Calculated properties

formula	symmetry	theory	formation energy per atom [eV per atom]
Zr<sub>3</sub>Ni	Cmcm	r2SCAN meta-GGA	-0.15
MoCuCd<sub>6</sub>As<sub>16</sub>	I222	r2SCAN+rVV10	0.00
Sn3Ta7O20	C2/c	r2SCAN meta-GGA	-2.71
Gd<sub>4</sub>Mn<sub>3</sub>O<sub>12</sub>	P-1	r2SCAN meta-GGA	-2.93
Bi4O4Se3	Amm2	r2SCAN+rVV10	-0.96
TlGdSe<sub>2</sub>	R-3m	r2SCAN meta-GGA	-1.58
AcCuAs<sub>2</sub>	P2<sub>1</sub>/m	r2SCAN+rVV10	-0.96
TaMo<sub>5</sub>HTe<sub>8</sub>	P-1	r2SCAN meta-GGA	-0.31
K<sub>2</sub>BaSiTe<sub>4</sub>	P-42<sub>1</sub>c	r2SCAN meta-GGA	-1.11
SrLaPrCo<sub>2</sub>ThO<sub>8</sub>	Cm	HSE06 hybrid DFT	-2.88
LaNi<sub>2</sub>As<sub>2</sub>	Imm2	r2SCAN meta-GGA	-0.90
CsAgPH	Pnma	r2SCAN meta-GGA	-0.31